InGaZnO4 (amorphous, low density, 5.24 g/cm³), O atom (bonded to 1 In and 2 Zn; to 1 In, 1 Ga and 2 Zn without the defect; 2.89 Å from the defect) at an O vacancy holding one H (charge +1; as H on metal; the missing O was bonded to 1 In, 2 Ga and 1 Zn; nearest metals Ga at 2.0 Å, Ga at 2.0 Å, Zn at 2.1 Å, In at 2.4 Å and Zn at 3.7 Å) by LAK on r²SCAN geometries (remark: such values missed their lab check; a learned potential made the glass; the structure isn't a minimum in HSE06) → quadrupole coupling C_Q of ¹⁷O 2.79 MHz